| compound | symmetry | case | functional | result |
|---|---|---|---|---|
| monoclinic NaAcGeS4 | P2_1 | - | r2SCAN, at 0 K, by one route | spontaneous polarisation 2.5 μC/cm² |
| rhombohedral Cs2Nb3Sn5Br | R-3m | - | r2SCAN meta-GGA | energy of formation -0.44 eV per atom |
| hexagonal SrIrB | P-6m2 | - | r2SCAN meta-GGA | width of the hyperbolic range of photon energy 0.38 eV; chroma C* 9; lightness L* 71; redness a* -7; yellowness b* -6; least plasma energy over polarisations 1.69 eV |
| Co4BeGaSi2 | P4/mmm | - | r2SCAN meta-GGA | density 7.50 g/cm³; cohesive energy 4.72 eV/atom; states at Fermi level 0.229 per eV per atom |
| cubic Li2MgPb | Fm-3m | - | r2SCAN with the coupling to phonons | Sommerfeld coefficient γ in r2SCAN 2.88 mJ/(mol K²) |
| monoclinic HfZrSe3S3 | Pm | - | HSE06 hybrid DFT | computed band gap 1.18 eV |
| Zr5Ga3 | P63/mcm | - | r2SCAN meta-GGA | largest atomic moment 0.24 μB; magnetisation 0.09 T; size of the spin polarisation at Fermi level 13 %; lead of parallel spins over the best other order 5 meV per magnetic atom |
| tetragonal Na2LaPdBi4 | P4/nmm | - | r2SCAN+rVV10 | spin polarisation of the current, negative for the minority spin 0.0 %; root-mean-square Fermi velocity 7.73 10⁵ m/s; lowest plasma frequency of any direction 1.61 eV; resistivity times mean free path 19.1 10⁻¹⁶ Ω m²; resistivity times mean free path, along the best axis 13.5 10⁻¹⁶ Ω m²; resistivity times mean free path, along the worst axis 116.5 10⁻¹⁶ Ω m² |
| orthorhombic PdSiS | Pca2_1 | - | r2SCAN+rVV10 | energy of formation -0.58 eV per atom |
| monoclinic Cs2U2O7 | C2/m | temperature: 300 | Boltzmann equation in PET-OMat, on a structure that the potential relaxed and DFT didn't | share of the lattice thermal conductivity that is tunnelling between modes at 300 K by the Boltzmann equation in a learned potential 22 %; share of the heat-carrying phonons' scattering that is by four-phonon collisions at 300 K by the Boltzmann equation in a learned potential 18 %; free path beyond which half of the heat is carried at 300 K by the Boltzmann equation in a learned potential 2.5 nm |
| monoclinic HgTaVO6 | Cm | - | r2SCAN+D4 | net moment 0.00 μB per atom |
| BaPd2As4 | I4/mmm | - | r2SCAN meta-GGA | density 6.51 g/cm³; energy above competing phases 115 meV/atom; cohesive energy 3.67 eV/atom; states at Fermi level 0.30 per eV per atom |